Computed values

compound	space group	case	method	result
(011)-oriented YLaO$_{3}$ surface	Ibca	terminated by O over Y, from the bulk band edges	r2SCAN	E$_{vac}$ − E$_{CBM}$ 0.5 eV
MoSeS	P$\bar{3}$m1	V$_{\mathrm{Se}}$ defect	r2SCAN+rVV10 with HSE06 band edges	(0/1−) acceptor level above the valence band 0.78 eV; (0/1−) acceptor level below the conduction band 0.52 eV
Ba$_{3}$Si$_{2}$B$_{6}$O$_{16}$	P$\bar{1}$	Be$_{\mathrm{B}}$ defect, site 2i at 0.32 0.76 0.3	r2SCAN with HSE06 band edges	(0/1−) acceptor level above the valence band 1.20 eV; (0/1−) acceptor level below the conduction band 6.17 eV
GeSb$_{2}$Te$_{4}$	R3m	Te$_{\mathrm{i}}$ defect, in the growth that favours it most	r2SCAN+rVV10 with HSE06 band edges	ΔH$_{f}$ (E$_{F}$ = E$_{VBM}$ + E$_{g}$/2) 2.55 eV
(001)-oriented Y$_{2}$S$_{3}$ surface	Pnma	terminated by Y over S, from the bulk band edges	r2SCAN	ionization potential (IP) 4.7 eV
(0001)-oriented GaS surface	R$\bar{3}$m	terminated by S over Ga	r2SCAN+rVV10	out-of-plane displacement of outer sulfur atoms (positive away from the slab centre) 0.00 Å
Bi4(P2Se6)3	P-1	As on Se's site, site 2i at 0.39 0.83 0.93	r2SCAN+rVV10 with HSE06 band edges	(1+/0) donor level above the valence band 0.58 eV; (1+/0) donor level below the conduction band 1.46 eV; (0/1−) acceptor level above the valence band 0.66 eV; (0/1−) acceptor level below the conduction band 1.38 eV
(001)-oriented tau-AlMn surface	P4/mmm	terminated by Al over Mn	r2SCAN	workfunction 4.3 eV
Mg2SnGeN4	Pmn21	(010) surface, ending in Mg2N2 over SnGeN, from the bulk band edges	r2SCAN	E$_{vac}$ − E$_{CBM}$ 3.1 eV
Hf$_{x}$Sn$_{1-x}$O$_{2}$ (x = 0.95)	P2$_{1}$/c	random-alloy phase	HSE06	calculated E$_{gap}$ 5.4 eV
(11$\bar{2}$0)-oriented Sn$_{3}$Pd$_{2}$RuMg$_{3}$ surface	P$\bar{6}$2m	terminated by Sn over 2 Mg	r2SCAN	workfunction 4.0 eV
ZnSr$_{2}$O$_{3}$	Pnma	V$_{\mathrm{Sr}}$ defect, site 4c at 0.22 0.25 0.95	r2SCAN with HSE06 band edges	number of unpaired electrons (q = +2) 0.00; number of unpaired electrons (q = +1) 1; number of unpaired electrons (q = 0) 0.00; number of unpaired electrons (q = -1) 1; number of unpaired electrons (q = -2) 0.00